When a (110)-oriented surface of MgZrPd2 [Fm-3m] (film thickness 11.4 Å) is calculated with r2SCAN+D3(BJ)-ATM, the N(E) within ~0.2 eV of E_F is 0.680 states/eV per atom.

We ran r²SCAN on Cd4ZnSSe4 [Imm2] and found that its volume per atom is 27 A^3/atom.

We ran r²SCAN on a neutral In vacancy in Mg6In2N [Fm-3m] (supercell size: 72 atoms) and found that its N(E) within ~0.4 eV of E_F is 0.364 states/eV per atom.

We ran PBEsol+SOC on a Mo-for-Ni substitution in 2H-BaNiO3 [P63/mmc] (substituted fraction x = 1/6) and found that its total spin moment per cell is 1.999 μ_B, its largest local magnetic moment (spin contribution) is 0.618 μ_B and its magnitude of the largest atomic orbital magnetic moment is 0.047 μ_B.

We ran r²SCAN on Mg2Sc2Au3Zn [P-4m2] and found that its N(E) within ~0.4 eV of E_F is 0.464 states/eV per atom.

When the (11-20) surface of YZnAsO [R-3m] (3.9 Å film) is calculated with r²SCAN, the E_vac − E_VBM is 4.8 eV.

When a (100)-oriented surface of TiCoGe2 [P4/nmm] (film thickness 3.7 Å) is calculated with LDA (remark: doubtful), the N(E) within ~0.2 eV of E_F is 0.649 states/eV per atom.

When a neutral Cu vacancy in stannite Cu2ZnSiSe4 (supercell size: 32 atoms) is calculated with r²SCAN, the mean outward relaxation of the nearest neighbours around the defect is -0.106 angstrom and the largest atomic shift in the host crystal is 0.118 angstrom.

When a (100)-oriented surface of Ti2PdNi2 [P4/mbm] (film thickness 10.1 Å) is calculated with MACE-MPA-0 (machine-learned potential), the surface energy per unit area is 2.0 J m⁻².

When RhCoP [P4/nmm] is calculated with PET-OMat-S (machine-learned potential), the G_H is 92.57 GPa, the Hill Young's modulus E_H is 244.1 GPa, the C11 is 316.5 GPa, the C12 is 153.3 GPa, the C13 is 161.1 GPa and the C33 is 463.3 GPa.

When a (110)-oriented surface of Cu7Al3 [C2/m] (film thickness 14.3 Å) is calculated with rMS-RPBEl (remark: doubtful: the cells may differ in a second way, such as a distortion that only some of them made, so their differences needn't come from the stated change), the vacuum work function is 4.5 eV.

We ran LDA on Y2TeSe [P63/mmc] and found that its N(E) within ~0.4 eV of E_F is 0.372 states/eV per atom.